Simulation summary

formula; space group; case; theory; constrained-RPA on-site interaction U for the frontier d manifold [eV]; constrained-RPA Hund's rule coupling in the frontier d manifold [eV]; cRPA U/W ratio of the frontier d bands; ion-to-ion electron-transfer cost over the orbitals' spread due to hopping
MnClF; Pmmn; bands: r2scan; constrained RPA (on r²SCAN's bands without spin); 6.5; 0.55; 2.46; 9.43